Relaxed structures from a DFT study of cleavage through a sheet of Ru on Rh sites in the (111) plane of Rh (Fm-3m); 4.0 Ru per nm² or 1 per 4 primitive cells of the plane, neutral cell, cut between atomic planes 2.19 Å apart

They can include metastable forms, forms that only their symmetry keeps from distorting, and reference structures, such as a clean host or a free molecule. Many lattices were held, and may come from another functional. Learned potentials proposed many of the starting structures, and made any amorphous part.

A slab (27 Rh and 1 Ru atoms), relaxed in r2SCAN with the first 4 atoms held:
28
Lattice="5.3743 0 0 2.6871 4.6543 0 0 0 25.7" pbc="T T F"
Rh 1.344 0.775 12.832
Rh 4.031 0.775 12.832
Rh 2.687 3.102 12.832
Rh 5.374 3.102 12.832
Rh 1.344 0.775 6.3
Rh 4.031 0.774 6.302
Rh 2.687 3.102 6.302
Rh 5.375 3.102 6.302
Rh 2.687 1.551 8.448
Rh 5.374 1.551 8.448
Rh 4.031 3.878 8.448
Rh 6.718 3.878 8.446
Rh 1.344 2.327 10.62
Rh 4.031 2.326 10.624
Rh 2.687 4.653 10.62
Rh 5.375 4.653 10.62
Rh 2.689 1.551 15.047
Rh 5.373 1.551 15.047
Rh 4.031 3.876 15.047
Rh 6.718 3.878 15.021
Rh 0.002 0.001 17.231
Rh 2.685 0.001 17.231
Rh 1.344 2.324 17.231
Rh 4.031 2.326 17.228
Ru 1.344 0.775 19.314
Rh 4.031 0.774 19.376
Rh 2.687 3.102 19.376
Rh 5.375 3.102 19.376

A slab (27 Rh and 1 Ru atoms, net moment 2.7 μB), relaxed in r2SCAN with the first 4 atoms held:
28
Lattice="5.3743 0 0 2.6871 4.6543 0 0 0 25.7" pbc="T T F"
Rh 1.344 0.775 12.832
Rh 4.031 0.775 12.832
Rh 2.687 3.102 12.832
Rh 5.374 3.102 12.832
Rh 1.344 0.775 6.294
Rh 4.031 0.774 6.296
Rh 2.687 3.102 6.296
Rh 5.375 3.102 6.296
Rh 2.688 1.551 8.444
Rh 5.374 1.551 8.444
Rh 4.031 3.877 8.444
Rh 6.718 3.878 8.442
Rh 1.344 2.326 10.617
Rh 4.031 2.326 10.62
Rh 2.687 4.653 10.617
Rh 5.375 4.653 10.617
Rh 2.687 1.551 15.047
Rh 5.374 1.551 15.047
Rh 4.031 3.878 15.047
Rh 6.718 3.878 15.025
Rh 0.004 0.001 17.232
Rh 2.684 0.001 17.232
Rh 1.344 2.322 17.232
Rh 4.031 2.326 17.224
Ru 1.344 0.775 19.339
Rh 4.031 0.782 19.386
Rh 2.694 3.098 19.386
Rh 5.368 3.098 19.386

A periodic cell of the crystal with a sheet of the guest (Rh27Ru), relaxed in r2SCAN:
{"group": "R-3m", "cell": {"a": 5.374, "c": 46.16}, "sites": [["Rh", "6c", 0, 0, 0.1429], ["Rh", "6c", 0, 0, 0.2858], ["Rh", "6c", 0, 0, 0.4289], ["Rh", "9e", 0, 0.5, 0], ["Rh", "18h", 0.0001, 0.5, 0.5715], ["Rh", "18h", 0.0001, 0.5001, 0.8571], ["Rh", "18h", 0.0017, 0.5008, 0.714], ["Ru", "3a", 0, 0, 0]]}
